Calculated properties

Within optB86b-vdW on r²SCAN geometries, Ir$_{Al}$ in aluminium (Al) (Fm$\bar{3}$m, no. 225) (remark: not checked against measurements) is found to have an Ir defect formation energy (reference: elemental bulk Ir) of -1.78 eV. Sb$_{Si}$ in dipalladium silicide (Pd$_{2}$Si) (P$\bar{6}$2m, no. 189) (most favorable crystallographically distinct site, rich conditions limited only by the pure elements or spontaneous vacancies, no other intermetallics or compounds included) was studied in RPBE on r²SCAN geometries (remark: not checked against measurements), where its Sb impurity formation energy in the Pd-rich limit, referenced to bulk Sb equals -1.23 eV and its Sb impurity formation energy in the Si-rich limit, referenced to bulk Sb equals 0.76 eV. One HF molecule in As$_{2}$Se$_{3}$ (amorphous) (at the minimum-energy site of one simulation cell, centre 2.92 Å from the closest atom of the guest-free glass, closest contact H···Se = 2.23 Å) was studied in rev-vdW-DF2 on r²SCAN+rVV10 geometries (remark: not checked against measurements; a learned potential made the glass), where its dissolution energy (referenced to the free gas, negative if favorable) equals -0.49 eV. Within r²SCAN+rVV10 on rescaled r²SCAN geometries, S$_{i}$ in zirconium(III) nitride (ZrN) (Fm$\bar{3}$m, no. 225) (most stable site, S replaces N and kicks it off its lattice site, S bonded to 6 Zr, displaced N off-lattice, S from H$_{2}$S releasing H$_{2}$) (remark: not checked against measurements; the lowest interstitial has a host atom off its site, which may take a high barrier to reach; in the undisturbed crystal it would dissolve less, bind to vacancies much more strongly and perhaps move faster; the small cell strains the interstitial, raising its energy) is found to have an energy of solution ΔE$_{sol}$ (ZPE not included) of 5.14 eV and a solution energy with zero-point vibrational energy (ZPVE) evaluated at the r2SCAN level of 5.08 eV. Ar trapped at a vacancy of Al in Ni2Al3 (P-3m1) (the lowest of the inequivalent Al sites, Ar next to 5 Al and 2 Ni, host Ni displaced off the lattice sites, including the vacancy's formation, Ar taken from Ar gas, removed Al referred to the pure element) was studied in PBEsol on rescaled r²SCAN geometries (remark: not checked against measurements), where its energy of solution ΔE$_{sol}$ (ZPE not included) equals 6.06 eV and its solution energy with zero-point vibrational energy (ZPVE) evaluated at the r2SCAN level equals 6.09 eV. Within optB86b-vdW on r²SCAN geometries, Sb on Si's site in Ni2Si (Pnma) (remark: not checked against measurements) is found to have a Sb impurity formation energy, referenced to bulk Sb and bulk Si of 2.05 eV. One Kr atom in La$_{2}$Si$_{2}$O$_{7}$ (amorphous) (at the minimum-energy site of one simulation cell, centre 2.86 Å from the closest atom of the guest-free glass, closest contact Kr···O = 3.01 Å) was studied in r²SCAN on r²SCAN+rVV10 geometries (remark: not checked against measurements; a learned potential made the glass), where its dissolution energy (referenced to the free gas, negative if favorable) equals 0.33 eV. Within r²SCAN, Li$_{i}$ in iridium monosilicide (IrSi) (Pnma, no. 62) (remark: not checked against measurements) is found to have a Li defect formation energy (reference: elemental bulk Li) of 0.47 eV. One phosphorus atom captured by a single vacancy in palladium (Pd) (Fm$\bar{3}$m, no. 225) (P neighboring 8 Pd, incl. vacancy formation, μ_P from P2(g)) was studied in PBEsol on rescaled r²SCAN geometries (remark: not checked against measurements; run without spin, though r2SCAN would give the crystal moments), where its energy of solution ΔE$_{sol}$ (ZPE not included) equals -2.30 eV and its solution energy with zero-point vibrational energy (ZPVE) evaluated at the r2SCAN level equals -2.29 eV. Within optB86b-vdW on r²SCAN geometries, Ru$_{Si}$ in trinickel silicide (Ni$_{3}$Si) (Pm$\bar{3}$m, no. 221) (Δμ$_{i}$ ≤ 0 and vacancy E$_{f}$ ≥ 0 as the only bounds on the rich limits, no limits from other compounds) (remark: not checked against measurements) is found to have a Ru impurity formation energy in the Ni-rich limit, referenced to bulk Ru of 1.32 eV and a Ru impurity formation energy in the Si-rich limit, referenced to bulk Ru of 3.13 eV. Within r²SCAN, La on Mo's site in MoP (P-6m2) (remark: not checked against measurements) is found to have a La impurity formation energy, referenced to bulk La and bulk Mo of 2.77 eV. Within r²SCAN, Zn on Hf's site in HfC (Fm-3m) (rich limits set by the pure elements or spontaneous vacancies, ignoring other compounds) (remark: not checked against measurements) is found to have a Zn impurity formation energy in the Hf-rich limit, referenced to bulk Zn of 5.82 eV and a Zn impurity formation energy in the C-rich limit, referenced to bulk Zn of 4.38 eV.